DFT results

orthorhombic platinum silicide, (011) facet, slab: large
functional: BEEF-vdW, on RPBE's structures
H adsorption energy (BEEF-vdW): -0.63 eV
BEEF-vdW-computed energy of adsorption for CO: -0.49 eV
ΔΔE_ads(H − CO) from DFT with BEEF-vdW: -0.13 eV

Pt4AlSnGe2 (Cmc21), (110) surface, slab: large
functional: BEEF-vdW, on RPBE's structures
H adsorption energy (BEEF-vdW): -0.07 eV
BEEF-vdW-computed energy of adsorption for CO: -0.57 eV
ΔΔE_ads(H − CO) from DFT with BEEF-vdW: 0.50 eV